When the gas-phase dissociative ionization e⁻ + SiMe3F → SiMe3 + F⁺ + 2 e⁻ is calculated with PBE0-D3(BJ)//ωB97X-D3(BJ) (remark: not checked against measurements), the thermochemical threshold energy at 0 K is 24.04 eV.
We ran PBE0-D3(BJ)//ωB97X-D3(BJ) on F-atom loss on electron ionization of gaseous WF<sub>3</sub>Cl (products: WF<sub>2</sub>Cl⁺ + F + 2 e⁻) (remark: not checked against measurements; a ground state's spin is unsure) and found that its thermochemical threshold energy at 0 K is 13.30 eV.
When the gas-phase dissociative ionization e⁻ + GaMe2(CH2SiMe3) → GaMe2 + CH2SiMe3⁺ (rearranged) + 2 e⁻ is calculated with ωB97M-V//ωB97X-D3(BJ) (remark: not checked against measurements), the thermochemical threshold energy at 0 K is 9.65 eV.
We ran B2GP-PLYP-D3(BJ)//ωB97X-D3(BJ) on the gas-phase EI fragmentation pathway AlCl(OH<sub>2</sub>) + e⁻ → [AlCl]⁺ + H<sub>2</sub>O + 2e⁻ (remark: not checked against measurements) and found that its thermochemical threshold energy at 0 K is 9.42 eV.
When fragmentation of a free CrO molecule into atomic chromium and the O⁻ anion upon electron capture is calculated with CCSD(T)//ωB97X-D3(BJ) (remark: not checked against measurements; some of this molecule's thresholds have a large triples correction), the thermochemical threshold energy at 0 K is 3.19 eV.
We ran r2SCAN-D4//ωB97X-D3(BJ) on Cl⁻ formation from gaseous SiH<sub>2</sub>ClI by electron-induced ion-pair dissociation, leaving SiH<sub>2</sub>I⁺ (remark: not checked against measurements) and found that its thermochemical threshold energy at 0 K is 8.69 eV.
We ran PBE0-D3(BJ)//ωB97X-D3(BJ) on the gas-phase dissociative electron attachment e⁻ + HfCl3(NHMe) → HfCl2(NHMe) + Cl⁻ (remark: not checked against measurements) and found that its thermochemical threshold energy at 0 K is 1.72 eV.
When dissociative ionization of gaseous RhO(OH) into Rh(OH) + O⁺ + 2 e⁻ by electron impact is calculated with B2GP-PLYP-D3(BJ)//ωB97X-D3(BJ) (remark: not checked against measurements), the thermochemical threshold energy at 0 K is 18.01 eV.